| formula | theory | remark | result |
|---|---|---|---|
| orthorhombic SrBi₂Ta₂O₉(100) with a monoclinic NbSb₂(001) overlayer | r²SCAN+rVV10 | this method failed a lab check: work of separation | work per unit area to separate the interface into two free surfaces 2.63 J m-2 |
| In₀.₃₇₅Al₀.₀₆₂₅Ga₀.₅₆₂₅As/InAlAs (93.75% In) interface on a (001) InAs₀.₃₁₂₅P₀.₆₈₇₅ substrate | HSE06 + SOC | - | CBO (In₀.₉₃₇₅Al₀.₀₆₂₅As relative to In₀.₃₇₅Al₀.₀₆₂₅Ga₀.₅₆₂₅As) -0.143 eV; VBO (In₀.₃₇₅Al₀.₀₆₂₅Ga₀.₅₆₂₅As relative to In₀.₉₃₇₅Al₀.₀₆₂₅As) 0.018 eV; computed energy gap of In₀.₃₇₅Al₀.₀₆₂₅Ga₀.₅₆₂₅As 0.581 eV; computed energy gap of In₀.₉₃₇₅Al₀.₀₆₂₅As 0.456 eV |
| tetragonal TeO₂(110)/cubic Mg₂Ge(111) junction | r²SCAN+rVV10 with HSE06 band edges | - | VBO (TeO₂ relative to Mg₂Ge) -2.25 eV; CBO (TeO₂ relative to Mg₂Ge) 1.45 eV |
| monolayer Bi₂Te₂Se stacked on monolayer GaS | r²SCAN+rVV10 with HSE06 band edges | this method failed a lab check: barrier for holes | VBO (GaS relative to Bi₂Te₂Se) -1.156 eV |